DFT results

DFT-r2SCAN gives Sr2Y2Sn2O (I4/mmm, No. 139) an optical reflectivity R at 450 nm of 44 %, an optical reflectivity R at 550 nm of 43 %, an optical reflectivity R at 633 nm of 35 % and an optical reflectivity R at 650 nm of 35 %.